DFT results

Compound & Symmetry & Method & Result \\
\hline
LaAu4Ge & Cmcm & DFT (r2SCAN) & interband ε$_{2}$ at 3 eV 9.9; interband ε$_{2}$ at 5 eV 8.3 \\
Ti5H6 & Immm & DFT (r2SCAN) & interband ε$_{2}$ at 0.5 eV 42; interband ε$_{2}$ at 0.75 eV 38; interband ε$_{2}$ at 1 eV 36; interband ε$_{2}$ at 1.25 eV 30; interband ε$_{2}$ at 1.5 eV 21; interband ε$_{2}$ at 2 eV 18 \\
InRu$_{2}$NiSc$_{4}$ & R$\bar{3}$m, No. 166 & DFT (r2SCAN) & interband ε$_{2}$ at 0.5 eV 114; interband ε$_{2}$ at 0.75 eV 61; interband ε$_{2}$ at 1 eV 34; interband ε$_{2}$ at 1.25 eV 17; interband ε$_{2}$ at 1.5 eV 11; interband ε$_{2}$ at 2 eV 11 \\
GaPd$_{2}$Sc$_{3}$ & P4/mmm, No. 123 & DFT (r2SCAN) & interband ε$_{2}$ at 3 eV 7.3; interband ε$_{2}$ at 5 eV 13 \\
Zn$_{11}$MgY & C2/m, No. 12 & DFT (r2SCAN) & interband ε$_{2}$ at 0.5 eV 73; interband ε$_{2}$ at 0.75 eV 58; interband ε$_{2}$ at 1 eV 54; interband ε$_{2}$ at 1.25 eV 37; interband ε$_{2}$ at 1.5 eV 36; interband ε$_{2}$ at 2 eV 40 \\
AsTe5 & Cmmm & r2SCAN+rVV10 & interband ε$_{2}$ at 0.5 eV 145; interband ε$_{2}$ at 0.75 eV 149; interband ε$_{2}$ at 1 eV 97; interband ε$_{2}$ at 1.25 eV 40; interband ε$_{2}$ at 1.5 eV 21; interband ε$_{2}$ at 2 eV 14 \\
Al$_{4}$Zn$_{3}$AuCa$_{2}$ & P$\bar{4}$m2, No. 115 & DFT (r2SCAN) & interband ε$_{2}$ at 3 eV 15; interband ε$_{2}$ at 5 eV 4.8 \\
FeReP & Pnma, No. 62 & DFT (r2SCAN) & interband ε$_{2}$ at 0.5 eV 17; interband ε$_{2}$ at 0.75 eV 18; interband ε$_{2}$ at 1 eV 28; interband ε$_{2}$ at 1.25 eV 41; interband ε$_{2}$ at 1.5 eV 42; interband ε$_{2}$ at 2 eV 37 \\
Nb3Au2 & I4/mmm & DFT (r2SCAN) & interband ε$_{2}$ at 3 eV 20; interband ε$_{2}$ at 5 eV 11 \\
Ir$_{2}$RhTa & P4/mmm, No. 123 & DFT (r2SCAN) & interband ε$_{2}$ at 3 eV 37; interband ε$_{2}$ at 5 eV 13 \\
In$_{3}$PtRhY$_{3}$Ge & P$\bar{6}$, No. 174 & DFT (r2SCAN) & interband ε$_{2}$ at 0.5 eV 24; interband ε$_{2}$ at 0.75 eV 23; interband ε$_{2}$ at 1 eV 24; interband ε$_{2}$ at 1.25 eV 19; interband ε$_{2}$ at 1.5 eV 24; interband ε$_{2}$ at 2 eV 21 \\
AuLaMgZn₂ & Imm2 & DFT (r2SCAN) & interband ε$_{2}$ at 0.5 eV 111; interband ε$_{2}$ at 0.75 eV 44; interband ε$_{2}$ at 1 eV 31; interband ε$_{2}$ at 1.25 eV 21; interband ε$_{2}$ at 1.5 eV 20; interband ε$_{2}$ at 2 eV 15 \\
InY$_{4}$Te$_{2}$Se & P2/m, No. 10 & r2SCAN+rVV10 & interband ε$_{2}$ at 3 eV 6.5; interband ε$_{2}$ at 5 eV 7.5 \\
ScNbSb & Pnma & DFT (r2SCAN) & interband ε$_{2}$ at 0.5 eV 28; interband ε$_{2}$ at 0.75 eV 32; interband ε$_{2}$ at 1 eV 29; interband ε$_{2}$ at 1.25 eV 24; interband ε$_{2}$ at 1.5 eV 21; interband ε$_{2}$ at 2 eV 19 \\
AgYAs$_{2}$ & P4/nmm, No. 129 & DFT (r2SCAN) & interband ε$_{2}$ at 0.5 eV 28; interband ε$_{2}$ at 0.75 eV 15; interband ε$_{2}$ at 1 eV 12; interband ε$_{2}$ at 1.25 eV 11; interband ε$_{2}$ at 1.5 eV 8.8; interband ε$_{2}$ at 2 eV 13 \\
AgCuPtMg$_{3}$Y$_{3}$ & P$\bar{6}$, No. 174 & DFT (r2SCAN) & interband ε$_{2}$ at 3 eV 7.6; interband ε$_{2}$ at 5 eV 6.3 \\
Ga$_{16}$Pt$_{7}$Ti$_{6}$ & Fm$\bar{3}$m, No. 225 & DFT (r2SCAN) & interband ε$_{2}$ at 3 eV 17; interband ε$_{2}$ at 5 eV 11 \\
GaTiMg$_{2}$ & P4/mmm, No. 123 & DFT (r2SCAN) & interband ε$_{2}$ at 3 eV 12; interband ε$_{2}$ at 5 eV 11 \\
Ru2PdGa3 & Cmmm & DFT (r2SCAN) & interband ε$_{2}$ at 3 eV 13; interband ε$_{2}$ at 5 eV 6.8 \\
Tl$_{2}$ScLi & P4/mmm, No. 123 & DFT (r2SCAN) & interband ε$_{2}$ at 0.5 eV 13; interband ε$_{2}$ at 0.75 eV 18; interband ε$_{2}$ at 1 eV 22; interband ε$_{2}$ at 1.25 eV 25; interband ε$_{2}$ at 1.5 eV 32; interband ε$_{2}$ at 2 eV 25 \\
W$_{2}$Nb$_{3}$Ta$_{2}$ & C2/m, No. 12 & DFT (r2SCAN) & interband ε$_{2}$ at 0.5 eV 116; interband ε$_{2}$ at 0.75 eV 45; interband ε$_{2}$ at 1 eV 25; interband ε$_{2}$ at 1.25 eV 18; interband ε$_{2}$ at 1.5 eV 17; interband ε$_{2}$ at 2 eV 21 \\
Y$_{2}$SiP & Cmcm, No. 63 & DFT (r2SCAN) & interband ε$_{2}$ at 3 eV 13; interband ε$_{2}$ at 5 eV 8.1 \\
SnAu$_{9}$ & C2/m, No. 12 & DFT (r2SCAN) & interband ε$_{2}$ at 3 eV 8.2; interband ε$_{2}$ at 5 eV 5.1 \\
SnIn$_{2}$ & C2/m, No. 12 & DFT (r2SCAN) & interband ε$_{2}$ at 3 eV 6.3; interband ε$_{2}$ at 5 eV 2.4 \\